Simulation summary

When a (110)-oriented AgCuPtZn surface (Pmm2, #25) (slab thickness = 4.5 Å) is calculated with optB88-vdW, the electronic density of states near the Fermi level (within about 0.2 eV) is 0.394 states/eV per atom. When the (010) surface of FeCo2Pt (C2/m) (3.9 Å film) is calculated with DFT (LDA), the electronic density of states near the Fermi level (within about 0.2 eV) is 1.283 states/eV per atom, the spin polarization near the Fermi level is -66.01 % and the largest atomic spin magnetic moment is 2.802 μ_B. When a (10-10)-oriented Mo2Nb surface (P-3m1, #164) (slab thickness = 3.9 Å) is calculated with DFT-r2SCAN, the electronic density of states near the Fermi level (within about 0.2 eV) is 1.081 states/eV per atom. We ran DFT-PBEsol on a (100)-oriented gamma-CuTi-type AgTi surface (slab thickness = 5.7 Å) and found that its electronic density of states near the Fermi level (within about 0.2 eV) is 1.103 states/eV per atom. When a (10-10)-oriented MoW2 surface (P-3m1, #164) (slab thickness = 7.7 Å) is calculated with DFT (LDA), the electronic density of states near the Fermi level (within about 0.2 eV) is 0.885 states/eV per atom. We ran DFT-PBE on a (010)-oriented GeNiPtSi surface (P2_1/m, #11) (slab thickness = 3.5 Å) and found that its electronic density of states near the Fermi level (within about 0.2 eV) is 0.485 states/eV per atom. We ran DFT-r2SCAN on a (010)-oriented AuCuSb surface (Pmm2, #25) (slab thickness = 10.5 Å) and found that its electronic density of states near the Fermi level (within about 0.2 eV) is 0.351 states/eV per atom. When a 2D form of 1T-chromium ditelluride (2 ML) is calculated with rev-vdW-DF2, the electronic density of states near the Fermi level (within about 0.2 eV) is 0.615 states/eV per atom, the spin polarization near the Fermi level is 49.64 % and the largest atomic spin magnetic moment is 2.682 μ_B. We ran DFT-PBE on a (110)-oriented Al2CoNi surface (P4/mmm, #123) (slab thickness = 4.1 Å) and found that its electronic density of states near the Fermi level (within about 0.2 eV) is 0.808 states/eV per atom and its largest atomic spin magnetic moment is 0.000 μ_B. We ran AM05 on the (100) surface plane of ruthenium dioxide (RuO2) (P4_2/mnm, #136) (slab thickness = 4.5 Å) and found that its electronic density of states near the Fermi level (within about 0.2 eV) is 0.935 states/eV per atom. When the (010) surface of Ta2VC3 (Immm) (10.9 Å film) is calculated with DFT-PBEsol, the electronic density of states near the Fermi level (within about 0.2 eV) is 0.447 states/eV per atom. When a (010)-oriented Al4TaTi surface (Amm2, #38) (slab thickness = 3.9 Å) is calculated with DFT-PBEsol, the electronic density of states near the Fermi level (within about 0.2 eV) is 0.694 states/eV per atom.